Crystal & Case & Functional & Remark & Result \\
\hline
bare Si(111), with adatoms and rest atoms (2×2) & one impact of a neutral 50 eV Ar atom, impinging normally, impact parameters 1.28 Å (Si, 1.3 Å below the top) and 1.35 Å (Si, 1.8 Å below the top), slab 0 K, at the peak-force instant for the projectile & r2SCAN molecular dynamics & one trajectory, not a mean & F$_{projectile}$ 28.3 eV/Å; distance r from the incident particle to the nearest Si atom 1.60 angstrom; projectile depth d below the host's uppermost atom (d < 0 above it) 0.70 angstrom; projectile kinetic energy 32.05 eV \\
initially bare monoclinic HfO2(-111), after adding 10.7 HCl per nm² & one impact of a neutral 25 eV Ar atom, impacting along the normal, in-plane distances 1.65 Å from Cl (1.4 Å below the top) and 0.67 Å from H (4.0 Å below the top), at 0 K, when the force on the projectile peaks & r2SCAN molecular dynamics & one trajectory, not a mean & F$_{projectile}$ 13.5 eV/Å; distance r from the incident particle to the nearest O atom 1.85 angstrom; projectile depth d below the host's uppermost atom (d < 0 above it) 3.17 angstrom \\